Computed values

MnFeCo3Ni3 (R-3m), +0.8% biaxial strain in the (0001) plane by MEAM (force field) => strain-induced change in total energy 1.532 meV/atom, ⟨σ_∥⟩ (tension positive) 2.695 GPa